Simulation summary

| Compound | Space group | Theory | Remark | ΔE_f [eV per atom] | measured |
|---|---|---|---|---|---|
| hexagonal germanium monosulfide | P6₃/mmc | MACE-MPA-0 (machine-learned potential) | doubtful: it includes the strain energy of another functional's geometry | -0.1 | GeS (orthorhombic, Pnma): formation enthalpy = -69 kJ/mol |
| monoclinic TiVSi₂ | P2₁/m | MACE-MPA-0 (machine-learned potential) | - | -0.6 | - |
| cubic Ti₂CaBaO₆ | Fm-3m | DFT (PBEsol) | - | -3.2 | - |
| orthorhombic TiGdNaO₄ | Pbcm | PBE+U | - | -3.4 | - |
| tetragonal MnBaSb₂ | I4/mmm | DFT (PBEsol) | not the ground state | -0.4 | - |
| monoclinic Al₃B₅As₈ | Pm | PBE+D3(BJ) | - | 0.2 | - |
| C15 Au₂Na | - | DFT (PBEsol) | - | -0.3 | - |
| rhombohedral Al₄C₂TeSe | R3m | DFT (PBEsol) | - | -0.1 | - |
| hexagonal barium hafnium sulfide | P6₃/mmc | PET-OMat-S (machine-learned potential) | - | -1.8 | - |
| tetragonal SnZnO₂ | P4/nmm | DFT-LDA | doubtful: it includes the strain energy of another functional's geometry | -1.4 | - |
| monoclinic PtNbS₂Se₂ | P2/m | PET-OMat-S (machine-learned potential) | doubtful: it includes the strain energy of another functional's geometry | -0.5 | - |
| trigonal Co₂Fe | P-3m1 | DFT (PBE) | - | 0.0 | - |
| monoclinic VNaSe₂O₈ | C2/m | PBE+U | - | -1.6 | - |
| monoclinic Pt₄Ni₄Ge₃Sn₅ | Pm | revTPSS | doubtful: it includes the strain energy of another functional's geometry | -0.4 | - |
| tetragonal ZnCuMn₆N₂ | P4/mmm | SevenNet-0 (machine-learned potential) | - | -0.2 | - |
| monoclinic AlGa₂InO₆ | Cm | DFT-LDA | doubtful: it includes the strain energy of another functional's geometry | -2.4 | - |